Simulation summary

* TaRuAgNi (space group Pmmm): DFT (r2SCAN) crystallographic density D_x 12.94 g cm⁻³, mean nearest-neighbour distance 2.621 angstrom, unit-cell edge length a 3.541 angstrom, unit cell dimension b 3.865 angstrom, unit-cell parameter c 4.207 angstrom, mean distance between the silver site and the 12 closest atoms 2.742 angstrom
* ordered SrMgAuSi1.5Ge0.5 (space group C2, monoclinic): DFT (r2SCAN) crystallographic density D_x 6.195 g cm⁻³, mean nearest-neighbour distance 2.669 angstrom, unit-cell edge length a 6.155 angstrom, unit cell dimension b 10.96 angstrom, unit-cell parameter c 6.155 angstrom, ∠(a, c) of the conventional cell 90.70 deg
* Mo4Cu3Pt (space group Fmm2, orthorhombic): hybrid DFT (HSE06) average DOS within approximately ±0.2 eV of the Fermi level 0.502 states/eV per atom
* AuPd2 (space group Immm, orthorhombic): DFT (r2SCAN) (remark: without LO-TO splitting) top zone-centre optical mode 171 cm⁻¹
* MoCu3Zn2 (space group P4/mmm, tetragonal): hybrid DFT (HSE06) (remark: doubtful: it includes the strain energy of another functional's geometry) ΔE_f 0.05 eV per atom
* Rh5Sn3 (space group Cmmm, orthorhombic): hybrid DFT (HSE06) ΔE_f -0.60 eV per atom
* RbLiZrF6 (space group P312): DFT (LDA) mean electronic dielectric constant ε_∞ 2.034, mean long-wavelength refractive index 1.426, optical birefringence (extraordinary minus ordinary) -0.022, lowest optical-branch frequency at the BZ center (negative for an imaginary mode) 63.58 cm⁻¹
* PdAgO2 (space group Pmmm, orthorhombic), +2% biaxial strain in the (001) plane, other dimensions held: LAK calculated energy band gap 0.00 eV